rev-vdW-DF2 run on decomposition of adsorbed RuH(PF2)(PF3)2 to adsorbed RuH(PF2)(PF3) and adsorbed PF3 on the Ru(0001) surface (remark: this method puts whole depositions too far uphill) finished: reaction energy with each species adsorbed separately = -0.03 eV
transition-state theory on rev-vdW-DF2//r²SCAN+rVV10 run on clean Cu(111), tetrakis(dimethylamido)hafnium adsorbed on a full inhibitor layer of 1,2,4-triazole (bound by triazole → C2H2N3* + ½ H2; 5.4 per nm²), 1.48 nm² supercell (remark: not checked against measurements; with estimated vibrations) finished: Arrhenius activation energy of molecular desorption at 250 °C = 1.67 eV, decadic logarithm of the molecular desorption rate constant in s⁻¹ at 150 °C = 2.4, decadic logarithm of the molecular desorption rate constant in s⁻¹ at 250 °C = 6.2, decadic logarithm of the molecular desorption rate constant in s⁻¹ at 350 °C = 8.8
r²SCAN with semicore states run on a-In–Ga–Zn–O with cation ratio In:Ga:Zn = 5:1:3, O atom (bonded to 1 Ga and 2 Zn at 1.81 to 1.93 Å), pristine, quenched model 2 (remark: such values missed their lab check; a learned potential made the glass) finished: ¹⁷O quadrupole coupling constant (C_Q) = 3.31 MHz
r²SCAN+rVV10 run on polar orthorhombic (Pca21) HfO2 with Si on 6.25% of the cation sites, clamped to the polar phase's (111) plane at 0% biaxial strain, in its own lowest orientation, one quasi-random Hf30Si2O64 cell (remark: not checked against measurements) finished: shortest lattice parameter of the pseudocubic cell = 4.980 Å, pseudocubic lattice parameter bpc, with apc ≤ bpc ≤ cpc = 5.008 Å, largest of the three pseudocubic cell lengths = 5.282 Å
rev-vdW-DF2 run on dissociation of MoOBr* into MoBr* and O* on the Si-terminated (112) surface of tetragonal MoSi2 precovered with 12.1 O atoms/nm², surface cell area 1.24 nm² (remark: the layer has a lower arrangement that the search missed; the barrier may be too high, as the path starts above the reactants' lowest state; the surface itself rearranges; the layer rearranges into a higher form than its reference, and a lower one may exist; may include a further rebuilding of the surface) finished: Mo-O separation at the saddle point for the dissociating bond = 2.72 Å, absolute value of the transition-state imaginary frequency, frozen slab = 69 1/cm, q_Bader(ads) at the TS = -1.25 e, ZPE correction to Ea,fwd = -0.03 eV
ωB97M-V/C-PCM//B3LYP-D4 run on Si–N hydrolysis (cluster: Si(CH3)(NH2)2-NHSiH3, model for: SiCN, reagent and solvent: water), 3 additional explicit water molecules, pure water, associative mechanism (remark: this method missed its lab check) finished: Gibbs free energy of the reactant complex relative to the separated reactants at 25 °C = 19.0 kJ mol⁻¹, G(TS1) − G(separated reactants) for Si–O formation at 25 °C = 81.4 kJ mol⁻¹, Gibbs energy change from the separated reactants to the first intermediate (adduct) at 25 °C = 3.8 kJ mol⁻¹, free energy of the hydrogen-transfer transition state TS2 with respect to the isolated reactants at 25 °C = 58.4 kJ mol⁻¹, Gibbs free energy of the second intermediate (adduct) relative to the separated reactants at 25 °C = 37.6 kJ mol⁻¹, Gibbs free energy of the third intermediate (adduct) relative to the separated reactants at 25 °C = 33.8 kJ mol⁻¹
r²SCAN+rVV10//rev-vdW-DF2 run on Pd2Si (palladium silicide) in P-62m, #189, (0001) face, outer planes as cut: Pd3Si2/Pd3Si/Pd3Si2/Pd3Si at depths of 0.0/1.7/3.5/5.2 Å (remark: not checked against measurements) finished: workfunction = 4.52 eV; vs expt.: Pd2Si (P-62m): work function = 5.1 eV (approximate mid-value of reported values)
transition-state theory on r²SCAN+rVV10 run on amorphous TiO2 with 4.1 OH/nm², reaction O-H* + MoO2Cl2 → O-MoO2Cl* + HCl at a full inhibitor layer of trimethoxy(propyl)silane (bound by Si(nPr)(OMe)3 + H* → SiC5H13O2* + CH4O; 2.0 per nm²), less one molecule per cell,, 1.46 nm² periodic slab, gas held at 10 Pa (remark: not checked against measurements; one patch of a glass that a learned potential made; with estimated vibrations) finished: log10 of the first-order rate constant for desorption of the gaseous product in s⁻¹ at 400 °C = 12.5, log10 of the fraction of impinging molecules that react at 400 °C = -3.0
scalar-relativistic r²SCAN run on isolated neutral As–Hf diatomic system, sign convention: + for a positive Hf end, state: lowest found finished: electric dipole moment at an internuclear distance of 0.35 Å = -1.25 D, electric dipole moment at an internuclear distance of 0.4 Å = -0.28 D, electric dipole moment at an internuclear distance of 0.45 Å = 0.49 D, electric dipole moment at an internuclear distance of 0.5 Å = 1.45 D, electric dipole moment at an internuclear distance of 0.6 Å = 4.72 D, electric dipole moment at an internuclear distance of 0.7 Å = 4.16 D
r2SCAN run on wurtzite-structure GaN containing 12.5 at.% strontium and 12.5 at.% hafnium relative to total cations, unstressed, disorder represented by a single Ga36Sr6Hf6N48 quasirandom cell (remark: not checked against measurements) finished: a-axis length = 3.338 Å, c-axis lattice parameter = 5.326 Å
HSE06 run on wurtzite-structure AlN containing 16.7 at.% calcium and 16.7 at.% zirconium relative to total cations, stress-free, Al32Ca8Zr8N48 SQS supercell, one configuration, monodomain (remark: the same calculation in r2SCAN+rVV10 missed its lab check) finished: piezoelectric charge coefficient (d33) = 13.7 pm/V, piezoelectric charge coefficient (d31) = -5.9 pm/V, piezoelectric charge coefficient (d15) = -3.8 pm/V, d33,f of a substrate-clamped film along the c axis = 7.51 pm/V
r²SCAN on r²SCAN+rVV10 geometries run on amorphous InGaZnO4 with 6.9 OH groups/nm², Ta atom (bonded to 5 Cl, and to O of the surface) of intact adsorbed TaCl5, surface coverage 0.86 nm⁻² (remark: one small patch, and a learned potential made the glass; the surface is metastable, as it has a lower form; at best metastable, as a reacted form is lower; a bond of the surface opens; less sure, as electrons probably drifted into a level that the hole pulls down) finished: final-state Bader charge of Ta, including the core-hole charge = 2.34 e, Bader electron gain ΔN of the adsorbate in response to core ionization (overestimates the transferred charge) = 0.41
LAK + Landauer transport run on Σ3 (112) symmetric tilt grain boundary about the [1-10] axis in CsCl-type RuAl, with Cl substituting for Ru, areal solute density 1.15 atoms/nm² (remark: the same calculation in r2SCAN missed its lab check on pure metals' clean boundaries; may not be converged) finished: solute-induced increase in specific grain boundary resistance = 0.384 fΩ m², resistance-area product = 1.08 fΩ m², mean probability of electron backscattering at the interface = 59.6 %, Landauer conductance per unit area = 0.5511 ×10¹⁵ S/m²
r2SCAN run on amorphous In-Ga-Zn oxide (In:Ga:Zn = 5:1:6), Zn atom (bonded to 4 O; 3.86 Å from the defect) at an O vacancy holding one H (charge +1; as H on metal; the missing O was bonded to 1 In, 1 Ga and 1 Zn; nearest metals Zn at 1.8 Å, Ga at 2.0 Å, In at 2.7 Å, Zn at 3.3 Å and Zn at 3.4 Å) (remark: not checked against measurements; a learned potential made the glass; without the cell's charged background, about 0.2 eV higher per unit of positive charge; with the core hole its sign may differ) finished: Zn 1s binding energy shift in the initial-state approximation, relative to the Zn mean in the pristine film = 0.29 eV, initial-state zinc 1s core-electron binding energy minus that of the same atom without the defect = -0.11 eV
HSE06 on r²SCAN geometries run on added Ru atom in a-La2Si2O7, q = -1, midgap Fermi level, mean over the most stable site in each supercell (remark: not checked against measurements; a learned potential made the glass) finished: E_sol vs. isolated Ru atom = -0.64 eV
optB88-vdW on rev-vdW-DF2 geometries run on β-Si3N4(0001) surface with 6.0 OH/nm² and 6.0 NH/nm², ordered monolayer of the silanetriol C18H40O3Si (O-H* + R-Si(OH)3 → O-Si(OH)2R* + H2O, R = octadecyl) (remark: this kind of calculation missed its lab check; the silanes aren't cross-linked) finished: optimal packing density in terms of energy per molecule, comparing 2 and 4 = 2.00 molecules/nm²